With HSE06, we obtain for tetragonal Co2Cu2NiPt (No. 123) a net magnetic moment μ of 0.94 μB per atom.
With AM05, we obtain for orthorhombic Ag5Pt (No. 65) a theoretical VBM–CBM gap of 0.00 eV.
With r2SCAN, we obtain for trigonal BaBiI6K (No. 149) (remark: doubtful) a directional harmonic mean hole mass ⟨1/m_h*⟩⁻¹ of 2.225 m₀.
Calculations on tetragonal AuBaSn3 (No. 107) with r2SCAN yield a D(E) averaged from about 0.4 eV below to about 0.4 eV above E_F of 0.269 states/eV per atom.